Simulation summary

Cu (space group Fm-3m, no. 225), ordered Cr-for-Cu substitution (1 per 16 Cu sites), charge-neutral Cu15Cr supercell (Im-3m) under uniaxial tensile stress along [110] by r²SCAN -> ε_trans (⊥ load, ⊥ [001]) at ε_axial = +1% 0.2 %, ε_trans (⊥ load, ⊥ [001]) at ε_axial = +2.5% 0.4 %, ε_trans (⊥ load, ⊥ [001]) at ε_axial = +5% 1.0 %, ε_trans (⊥ load, ⊥ [001]) at ε_axial = +6.2% 1.4 %, ε_trans (⊥ load, ⊥ [001]) at ε_axial = +7.5% 1.8 %, ε_trans (⊥ load, ⊥ [001]) at ε_axial = +8.1% 2.0 %
NbC (space group Fm-3m, no. 225), under [100] uniaxial tensile stress by r²SCAN (remark: past the first instability in r2SCAN) -> ε_trans (⊥ load, ⊥ [010]) at ε_axial = +7.5% -1.1 %, ε_trans (⊥ load, ⊥ [010]) at ε_axial = +10% -1.4 %, ε_trans (⊥ load, ⊥ [010]) at ε_axial = +12.5% -1.6 %, ε_trans (⊥ load, ⊥ [010]) at ε_axial = +15% -1.9 %, ε_trans (⊥ load, ⊥ [010]) at ε_axial = +17.5% -2.2 %, ε_trans (⊥ load, ⊥ [010]) at ε_axial = +20% -2.4 %